First-principles data

When NiPt$_4$Cu$_4$ (I4/mmm) is calculated with DFT-r2SCAN, the density of states at the Fermi level with spin-orbit coupling is 0.67 per eV per atom and the cohesive energy including spin-orbit coupling is 4.62 eV per atom.
We ran r²SCAN+rVV10 on Pd2TiTe3 (P21/m) and found that its density of states at the Fermi level with spin-orbit coupling is 0.69 per eV per atom.